Crystal & Symmetry & System & Method & Remark & Result \\
\hline
Ga3Al2N2As3 & Cm & neutral As interstitial, 40-atom cell & r2SCAN & - & total magnetic moment per cell 0.997 μ_B; highest spin magnetic moment among all atomic sites 0.137 μ_B \\
NaMnBi & P4/nmm & substitutional As impurity at the Bi site, 1 in every 8 substituted & AM05+U & - & total magnetic moment per cell 0.000 μ_B; highest spin magnetic moment among all atomic sites 4.331 μ_B \\
kyanite (Al₂SiO₅) & P1̄ & substitutional Au impurity at the Al site (site 4 of 4), 1 in every 8 substituted & optB88-vdW & doubtful: the moment doesn't fit the electron count, so bands are partly filled on this k-mesh & total magnetic moment per cell 1.5 μ_B; highest spin magnetic moment among all atomic sites 0.676 μ_B \\
orthorhombic CuGeO₃ & - & substitutional C impurity at the Ge site, 1 in every 6 substituted & LAK & not the ground state & total magnetic moment per cell 6 μ_B; highest spin magnetic moment among all atomic sites 0.711 μ_B \\
Ba₂VN₃ & Cmcm & substitutional C impurity at the N site (6-fold site), 1 in every 18 substituted & r²SCAN+rVV10 & - & total magnetic moment per cell 1 μ_B; highest spin magnetic moment among all atomic sites 0.363 μ_B \\
2H-WS2 & P63/mmc & Mg substituting for W, 1 in 8 & r²SCAN+rVV10 & doubtful & total magnetic moment per cell 0.318 μ_B; highest spin magnetic moment among all atomic sites 0.068 μ_B \\
Cr5Al & Cmmm & Si substituting for Al, 1 in 4 & r2SCAN & doubtful & total magnetic moment per cell 11 μ_B; highest spin magnetic moment among all atomic sites 2.555 μ_B \\
AgBGeO₄ & I4̄ & substitutional Be impurity at the B site, 1 in every 4 substituted & mBJ & - & total magnetic moment per cell 1 μ_B; highest spin magnetic moment among all atomic sites 0.175 μ_B \\
ZnO2 & Pa-3 & Fe substituting for Zn, 12.5% Fe & r2SCAN & - & total magnetic moment per cell 4 μ_B; highest spin magnetic moment among all atomic sites 3.592 μ_B \\
TiPt₂Se₃Te₃ & P3m1 & neutral Pt vacancy (next to 3 Se and 3 Te), supercell of 36 atoms & HSE06+D3(BJ) & - & total magnetic moment per cell 0.303 μ_B \\
Li₂AgBiCl₆ & R3 & substitutional Ti impurity at the Bi site, 1 in every 4 substituted & HSE06 & - & total magnetic moment per cell 1 μ_B; highest spin magnetic moment among all atomic sites 0.900 μ_B \\
Sr2MnGe2OS6 & P-421m & Cl substituting for O, 1 in 4 & PBEsol & not the ground state & total magnetic moment per cell 19 μ_B; highest spin magnetic moment among all atomic sites 3.963 μ_B \\
BaRuSbO6 & P312 & neutral Ba interstitial, 27-atom cell & r2SCAN & - & total magnetic moment per cell 7 μ_B; highest spin magnetic moment among all atomic sites 1.958 μ_B \\
Ba₂CaSnSe₄ & P2/m & substitutional Ag impurity at the Sn site, 1 in every 4 substituted & PBEsol & doubtful & total magnetic moment per cell 0.000 μ_B; highest spin magnetic moment among all atomic sites 0.000 μ_B \\
FrAg₃S₂ & P3̄m1 & substitutional P impurity at the S site, 1 in every 12 substituted & r²SCAN+D3(BJ)-ATM & - & total magnetic moment per cell 0.989 μ_B; highest spin magnetic moment among all atomic sites 0.270 μ_B \\
thortveitite-type Sc₂Si₂O₇ & - & substitutional Pd impurity at the Sc site, dopant: Pd, 25% & PBEsol & - & total magnetic moment per cell 1 μ_B; highest spin magnetic moment among all atomic sites 0.580 μ_B \\
K2CoSnO4 & I-4 & neutral Sn vacancy, 32-atom cell & PBEsol & - & total magnetic moment per cell 16 μ_B; highest spin magnetic moment among all atomic sites 2.725 μ_B \\
tetragonal BaWO₄ & - & substitutional Pb impurity at the W site, dopant: Pb, 25% & MVS & - & total magnetic moment per cell 1.998 μ_B; highest spin magnetic moment among all atomic sites 0.572 μ_B \\
ZnS & P3m1 & substitutional Ta impurity at the Zn site (site 2 of 8), 1 in every 24 substituted & PBEsol & doubtful: the moment doesn't fit the electron count, so bands are partly filled on this k-mesh & total magnetic moment per cell 1.5 μ_B; highest spin magnetic moment among all atomic sites 0.686 μ_B \\
RbScIn₂Cl₆ & R3 & neutral interstitial Cl, supercell of 30 atoms & r2SCAN & doubtful & total magnetic moment per cell 0.112 μ_B; highest spin magnetic moment among all atomic sites 0.044 μ_B \\
Ag₂SiS₃ & Cc & substitutional Zn impurity at the Ag site (site 1 of 2), 1 in every 12 substituted & LDA & doubtful: the moment doesn't fit the electron count, so bands are partly filled on this k-mesh & total magnetic moment per cell 0.889 μ_B; highest spin magnetic moment among all atomic sites 0.156 μ_B \\
TaFePt₁₄ & P4/mmm & neutral Pt vacancy (site 3 of 5), supercell of 32 atoms & HISS & doubtful & total magnetic moment per cell 17.3 μ_B \\
WMo₂Se₂Te₄ & P6̄m2 & substitutional P impurity at the Te site (site 2 of 2), 1 in every 16 substituted & TM & doubtful & total magnetic moment per cell 0.121 μ_B; highest spin magnetic moment among all atomic sites 0.017 μ_B \\
ilmenite-type NiTiO₃ & - & substitutional Ru impurity at the Ni site, 1 in every 8 substituted & PBEsol & not the ground state & total magnetic moment per cell 14 μ_B; highest spin magnetic moment among all atomic sites 1.496 μ_B \\
Cs2MnSnTe4 & P-1 & Cu substituting for Mn, 1 in 4 & LDA & - & total magnetic moment per cell 16 μ_B; highest spin magnetic moment among all atomic sites 4.630 μ_B \\
Cs₂LiMnO₄ & Cmc2₁ & substitutional F impurity at the O site (site 2 of 3), 1 in every 16 substituted & r2SCAN & - & total magnetic moment per cell 9 μ_B; highest spin magnetic moment among all atomic sites 2.385 μ_B \\
MgBi₂Te₄ & R3̄m & neutral Bi vacancy, supercell of 28 atoms & rVV10 & doubtful: the moment doesn't fit the electron count, so bands are partly filled on this k-mesh & total magnetic moment per cell 1.231 μ_B; highest spin magnetic moment among all atomic sites 0.203 μ_B \\
TeBr₄ & C2/c & neutral Br vacancy (2-fold site), supercell of 30 atoms & r²SCAN+D3(BJ) & - & total magnetic moment per cell 1 μ_B; highest spin magnetic moment among all atomic sites 0.314 μ_B \\
Cu2SiS3 & Cmc21 & Br substituting for S (next to 3 Cu and 1 Si), 1 in 18 & PBEsol+D3 & - & total magnetic moment per cell 0.985 μ_B; highest spin magnetic moment among all atomic sites 0.173 μ_B \\
M-YTaO4 & C2/c & Ce substituting for Y, 1 in 4 & PBEsol & - & total magnetic moment per cell 1 μ_B; highest spin magnetic moment among all atomic sites 0.822 μ_B \\
beta-HgS & F4̄3m & substitutional Ni impurity at the Hg site, 1 in every 16 substituted & PBEsol & - & total magnetic moment per cell 2.032 μ_B; highest spin magnetic moment among all atomic sites 1.054 μ_B \\
BaZrO₃ & Imma & substitutional Sc impurity at the Zr site, 1 in every 8 substituted & OFR2 & doubtful: the moment doesn't fit the electron count, so bands are partly filled on this k-mesh & total magnetic moment per cell 0.768 μ_B; highest spin magnetic moment among all atomic sites 0.060 μ_B \\